Computed values

LT-PtTiGe, Ta dopant on a Ge site, 1 out of 8 by PET-OMat-S (machine-learned potential) => substitutional energy 2.91 eV
Zr$_2$HfScN (space group P2/m), Bi dopant on a Sc site, 1 out of 6 by PBEsol => substitutional energy -0.21 eV
Ca2AgZn3Sn4 (space group C222), Ga substituting for Sn (site 2 of 3), 1 in 12 by r2SCAN+SOC (remark: doubtful: it includes the strain energy of another functional's geometry) => substitutional energy -0.26 eV
beta1-AlCu$_3$, Ti dopant on an Al site, 1 out of 8 by r2SCAN (remark: doubtful) => substitutional energy 1.06 eV
SnMo$_3$S$_7$Te (space group P3m1), Cr dopant on a Mo site (site 1 of 3), 1 out of 9 by LDA (remark: doubtful: it includes the strain energy of another functional's geometry) => substitutional energy 1.29 eV
Mg$_2$SrBaSi$_2$ (space group P4mm), Sb dopant on a Si site (site 2 of 2), 1 out of 16 by r2SCAN => substitutional energy -1.17 eV
Al$_2$GaBP$_4$ (space group Amm2), Zn dopant on an Al site, 1 out of 8 by r2SCAN => substitutional energy 1.36 eV
Pd$_5$YSi (space group P4/mmm), Cu dopant on a Pd site (12-fold site), 1 out of 20 by PBEsol => substitutional energy 1.08 eV